DFT results

## Mg8Pt2Cu (Immm)
r2SCAN meta-GGA results
nearest neighbours (Mg–Mg): 2.75 Å
nearest neighbours (Mg–Pt): 2.75 Å
nearest neighbours (Mg–Cu): 2.81 Å